Q: What does G0W0@ωB97X-D3(BJ)//ωB97X-D3(BJ) give for gaseous IrBr4 (name: iridium tetrabromide) (remark: not checked against measurements; a ground state's spin is unsure)?
A: The binding energy of occupied level 7, counted from the highest, with levels of like energy grouped is 12.3 eV, the binding energy of occupied level 8, counted from the highest, with levels of like energy grouped is 12.8 eV, the binding energy of occupied level 9, counted from the highest, with levels of like energy grouped is 12.9 eV, the binding energy of occupied level 10, counted from the highest, with levels of like energy grouped is 13.2 eV, the binding energy of occupied level 11, counted from the highest, with levels of like energy grouped is 13.6 eV and the binding energy of occupied level 12, counted from the highest, with levels of like energy grouped is 13.7 eV.

Task: estimate the G0W0@ωB97X-D3(BJ)//ωB97X-D3(BJ) result for gaseous SiF2(NEtMe) (name: (ethylmethylamido)difluorosilicon) (remark: not checked against measurements).
Answer: binding energy of occupied level 7, counted from the highest, with levels of like energy grouped 14.3 eV, binding energy of occupied level 8, counted from the highest, with levels of like energy grouped 14.8 eV, binding energy of occupied level 9, counted from the highest, with levels of like energy grouped 15.2 eV, binding energy of occupied level 10, counted from the highest, with levels of like energy grouped 15.5 eV, binding energy of occupied level 11, counted from the highest, with levels of like energy grouped 15.7 eV and binding energy of occupied level 12, counted from the highest, with levels of like energy grouped 16.2 eV

Task: estimate the G0W0@ωB97X-D3(BJ)//ωB97X-D3(BJ) result for gaseous TiOI2 (name: diiodooxotitanium) (remark: not checked against measurements).
Answer: binding energy of occupied level 7, counted from the highest, with levels of like energy grouped 13.3 eV, binding energy of occupied level 8, counted from the highest, with levels of like energy grouped 13.4 eV, binding energy of occupied level 9, counted from the highest, with levels of like energy grouped 21.0 eV and binding energy of occupied level 10, counted from the highest, with levels of like energy grouped 28.0 eV

Q: What does G0W0@ωB97X-D3(BJ)//ωB97X-D3(BJ) give for gaseous Ru(CO)(CNMe) (name: carbonyl(methyl isocyanide)ruthenium) (remark: not checked against measurements; a ground state's spin is unsure)?
A: The binding energy of occupied level 7, counted from the highest, with levels of like energy grouped is 14.3 eV, the binding energy of occupied level 8, counted from the highest, with levels of like energy grouped is 14.4 eV, the binding energy of occupied level 9, counted from the highest, with levels of like energy grouped is 14.7 eV, the binding energy of occupied level 10, counted from the highest, with levels of like energy grouped is 15.8 eV, the binding energy of occupied level 11, counted from the highest, with levels of like energy grouped is 17.6 eV and the binding energy of occupied level 12, counted from the highest, with levels of like energy grouped is 17.9 eV.

Task: estimate the G0W0@ωB97X-D3(BJ)//ωB97X-D3(BJ) result for gaseous SiH3(CF3) (name: (trifluoromethyl)silane).
Answer: binding energy of occupied level 7, counted from the highest, with levels of like energy grouped 20.0 eV

Task: estimate the G0W0@ωB97X-D3(BJ)//ωB97X-D3(BJ) result for gaseous CF3OCF=CF2 (name: perfluoro(methyl vinyl ether)).
Answer: binding energy of occupied level 7, counted from the highest, with levels of like energy grouped 17.7 eV, binding energy of occupied level 8, counted from the highest, with levels of like energy grouped 18.3 eV and binding energy of occupied level 9, counted from the highest, with levels of like energy grouped 19.2 eV

Q: What does G0W0@ωB97X-D3(BJ)//ωB97X-D3(BJ) give for gaseous V(O)H2 (name: dihydridooxovanadium) (remark: not checked against measurements)?
A: The binding energy of occupied level 7, counted from the highest, with levels of like energy grouped is 13.3 eV and the binding energy of occupied level 8, counted from the highest, with levels of like energy grouped is 28.4 eV.

Q: What does G0W0@ωB97X-D3(BJ)//ωB97X-D3(BJ) give for gaseous SOF3 (name: trifluorooxosulfur) (remark: not checked against measurements)?
A: The binding energy of occupied level 7, counted from the highest, with levels of like energy grouped is 16.8 eV, the binding energy of occupied level 8, counted from the highest, with levels of like energy grouped is 17.2 eV, the binding energy of occupied level 9, counted from the highest, with levels of like energy grouped is 17.4 eV, the binding energy of occupied level 10, counted from the highest, with levels of like energy grouped is 18.3 eV, the binding energy of occupied level 11, counted from the highest, with levels of like energy grouped is 19.2 eV and the binding energy of occupied level 12, counted from the highest, with levels of like energy grouped is 20.2 eV.

Q: What does G0W0@ωB97X-D3(BJ)//ωB97X-D3(BJ) give for gaseous NbF4Cl (name: chlorotetrafluoroniobium) (remark: not checked against measurements)?
A: The binding energy of occupied level 7, counted from the highest, with levels of like energy grouped is 16.0 eV, the binding energy of occupied level 8, counted from the highest, with levels of like energy grouped is 16.4 eV, the binding energy of occupied level 9, counted from the highest, with levels of like energy grouped is 17.0 eV, the binding energy of occupied level 10, counted from the highest, with levels of like energy grouped is 17.4 eV, the binding energy of occupied level 11, counted from the highest, with levels of like energy grouped is 18.1 eV and the binding energy of occupied level 12, counted from the highest, with levels of like energy grouped is 25.7 eV.

Q: What does G0W0@ωB97X-D3(BJ)//ωB97X-D3(BJ) give for gaseous TiCl3(StBu) (name: (tert-butanethiolato)trichlorotitanium) (remark: not checked against measurements)?
A: The binding energy of occupied level 7, counted from the highest, with levels of like energy grouped is 12.6 eV, the binding energy of occupied level 8, counted from the highest, with levels of like energy grouped is 12.6 eV, the binding energy of occupied level 9, counted from the highest, with levels of like energy grouped is 12.7 eV, the binding energy of occupied level 10, counted from the highest, with levels of like energy grouped is 13.0 eV, the binding energy of occupied level 11, counted from the highest, with levels of like energy grouped is 13.5 eV and the binding energy of occupied level 12, counted from the highest, with levels of like energy grouped is 13.6 eV.

Q: What does G0W0@ωB97X-D3(BJ)//ωB97X-D3(BJ) give for gaseous RhBr(CO) (name: bromo(carbonyl)rhodium) (remark: not checked against measurements)?
A: The binding energy of occupied level 7, counted from the highest, with levels of like energy grouped is 11.6 eV, the binding energy of occupied level 8, counted from the highest, with levels of like energy grouped is 11.7 eV, the binding energy of occupied level 9, counted from the highest, with levels of like energy grouped is 12.1 eV, the binding energy of occupied level 10, counted from the highest, with levels of like energy grouped is 12.5 eV, the binding energy of occupied level 11, counted from the highest, with levels of like energy grouped is 17.1 eV and the binding energy of occupied level 12, counted from the highest, with levels of like energy grouped is 20.2 eV.

Task: estimate the G0W0@ωB97X-D3(BJ)//ωB97X-D3(BJ) result for gaseous SnFI2 (name: fluorodiiodotin) (remark: not checked against measurements).
Answer: binding energy of occupied level 7, counted from the highest, with levels of like energy grouped 11.9 eV, binding energy of occupied level 8, counted from the highest, with levels of like energy grouped 13.4 eV, binding energy of occupied level 9, counted from the highest, with levels of like energy grouped 14.1 eV, binding energy of occupied level 10, counted from the highest, with levels of like energy grouped 14.2 eV, binding energy of occupied level 11, counted from the highest, with levels of like energy grouped 16.4 eV and binding energy of occupied level 12, counted from the highest, with levels of like energy grouped 16.8 eV